First-principles data

Task: estimate the r²SCAN with HSE06 band edges result for Si(Ga) in ordered Sc0.125Ga0.875N [Cm] (4b position, fractional coordinates 0.25, 0.25, 0.5, optimal growth conditions for forming the defect).
Answer: defect formation energy at mid-gap -0.75 eV

Q: What does HSE06 give for V(O) in Bi2PdZrO6 [C2] (crystallographic site 4c, frac. coords. [0.09, 0.2, 0.3]) (remark: further charges may be stable)?
A: The E(+2/+1) - E_VBM is 1.52 eV, the E_CBM - E(+2/+1) is 1.10 eV, the E(+1/0) - E_VBM is 1.61 eV and the E_CBM - E(+1/0) is 1.01 eV.

Task: estimate the r2SCAN result for the Sr3Mg2Cu2P4(10-11) surface [P-3m1] (terminated by Cu over P, Sr, Mg and P).
Answer: surface energy 0.74 J/m2

Task: estimate the HSE06 result for the LaTiSbO6(10-12) surface [P-31c] (terminated by 2 O over 2 O and TiSb, from the bulk band edges).
Answer: E_vac − E_VBM 8.34 eV

Task: estimate the r2SCAN result for the ZrMnSi2(011) surface [Immm] (terminated by a half-occupied layer of Si over Mn and, on the other side, terminated by a half-occupied layer of Si over Zr).
Answer: surface energy averaged over both terminations 2.08 J/m2 and average isotropic surface stress (positive = tensile) 1.0 N/m

Task: estimate the r2SCAN result for the Ruddlesden–Popper Ba3Sn2O7(001) surface (terminated by O over Ba, from the bulk band edges).
Answer: E_vac − E_VBM 4.04 eV

Task: estimate the r²SCAN+rVV10 with HSE06 band edges result for Ce on Ti's site in alpha-TiNI [Pmmn] (remark: further charges may be stable).
Answer: E(+2/0) - E_VBM 0.02 eV and E_CBM - E(+2/0) 0.53 eV

Q: What does r²SCAN with HSE06 band edges give for F(O) in Ge(SO3)2 [P2_1/c] (Wyckoff site 4e at 0.3, 0.72, 0.59, growth conditions giving the lowest defect formation energy)?
A: The defect formation energy at mid-gap is 1.11 eV.